DFT results

[DFT-PBEsol] Rh6B2Sn3Bi2 [P-62m], Ag on the Rh site (Ag_Rh), 1-in-12 replacement: density of states within about 0.4 eV of the Fermi energy = 0.450 states/eV per atom
[SG4] La2RhGa [P21/m], (010)-oriented surface, film thickness 7.8 Å (remark: doubtful: it includes the strain energy of another functional's geometry): E_surf = 1.02 J/m^2
[PBEsol+DMFT] Ni3InSnSe2 [R-3m], neutral Sn vacancy, 28-atom cell: highest long-lived on-site d-electron moment in the paramagnetic (PM) phase = 0.096 μ_B, maximum instantaneous local moment of a d shell = 0.987 μ_B
[SOGGA] SrLuCuSe3 [Cmcm], Te on the Se site (Te_Se) (5-fold site), 1-in-18 replacement (remark: doubtful: it includes the strain energy of another functional's geometry): energy of substitution = 0.83 eV